First-principles data

HSEsol run on CsPaSe3 in No. 221 finished: calculated minimum vertical gap between the valence and conduction bands = 1.61 eV, calculated density = 6.17 g/cm3, E_hull (compound itself excluded from the hull) = -32 meV atom⁻¹
DFT (r2SCAN) run on 4H-carborundum in No. 186 finished: calculated density = 3.22 g/cm3, E_hull (compound itself excluded from the hull) = -299 meV atom⁻¹, cohesion energy = 6.44 eV/atom; vs measured: density = 3.21 g/cm³ (mixed 4H and 6H, ceramic, sintered with 1.5 wt% C added, about 0.6 wt% O in powder); SiC (zincblende, F-43m): cohesive energy = 6.15 eV per atom
r2SCAN+rVV10 run on Ni3TiTe5 in No. 194 finished: magnetic moment per atom = 0.00 μ_B/atom
r2SCAN+U run on Y3TiO6 in No. 36 finished: formation energy per atom = -3.71 eV/atom